Formula & Space group & Case & Method & Remark & Surface energy [J m⁻²] \\
\hline
RuOsTe$_{4}$(110) surface & P2/m & 9.6 Å thick film & PET-OMAD-S (machine-learned potential) & - & 0.90 \\
Ir$_{3}$Rh(100) surface & I4/mmm & 7.6 Å thick film & BLYP & doubtful: it includes the strain energy of another functional's geometry & 2.29 \\
V5Mo4Rh & P4/mmm & (101) surface, 5.9 Å film & GGA-PBEsol & - & 3.30 \\
W2Pt4Ni3 & C2/m & (100) surface, 8.1 Å film & BLYP & doubtful: it includes the strain energy of another functional's geometry & 2.05 \\
BaSrCu2Si2 & P-3m1 & (11-20) surface, 6.1 Å film & SG4 & doubtful: it includes the strain energy of another functional's geometry & 0.95 \\
WPd2 & Immm & (100) surface, 5.5 Å film & GGA-PBEsol & - & 2.47 \\
Ca2GaAl2 & C2/m & (010) surface, 4.5 Å film & HSE & doubtful: it includes the strain energy of another functional's geometry & 0.88 \\
ordered Hf$_{0.5}$Ti$_{1.5}$Cu(110) surface & P4mm & 6.3 Å thick film & vdW-DF3-opt1 & doubtful: it includes the strain energy of another functional's geometry & 2.20 \\
MoAs$_{2}$(010) surface & C2/m & 9.8 Å thick film & HSE & doubtful: it includes the strain energy of another functional's geometry & 1.60 \\
BaIrGaO$_{6}$(11$\bar{2}$0) surface & P312 & 5.2 Å thick film & r²SCAN & - & 0.54 \\
TaV$_{2}$Co$_{5}$(100) surface & I4/mmm & 9.0 Å thick film & HSE & doubtful: it includes the strain energy of another functional's geometry & 3.27 \\
CsLaTe2 & R3m & (11-20) surface, 11.7 Å film & GGA-PBEsol & - & 0.44 \\
CaHgBr2 & R-3m & (11-20) surface, 18.7 Å film & HSE12s+SOC & doubtful: it includes the strain energy of another functional's geometry & 0.25 \\
SrNbNO2 & I4cm & (100) surface, 11.1 Å film & vdW-DF2 & doubtful: it includes the strain energy of another functional's geometry & 1.19 \\
Co$_{5}$Pt$_{2}$(001) surface & C2/m & 17.1 Å thick film & HSEsol & doubtful: it includes the strain energy of another functional's geometry & 1.84 \\
Sc6GeS5 & C2/m & (010) surface, 11.0 Å film & r²SCAN & - & 1.11 \\